Computed values

| compound | space group | functional | heat of formation [eV per atom] |
|---|---|---|---|
| CdCsSe$_{3}$Sm | Cmcm | MS2 | -1.44 |